First-principles data

excess helium atom in a-WSi2, in one cell, at the most stable site, with nearby atoms Si 2.50, Si 2.50, Si 2.58, Si 2.59, Si 2.61, Si 2.62, Si 2.62, W 2.94, W 2.95, W 3.32, W 3.32, W 3.52 Å away
functional: r2SCAN
remark: a learned potential made the glass
vibrational frequency of He in the fixed host (lowest of three modes): 360 cm⁻¹
vibrational frequency of He in the fixed host (middle of three modes): 419 cm⁻¹
vibrational frequency of He in the fixed host (highest of three modes): 607 cm⁻¹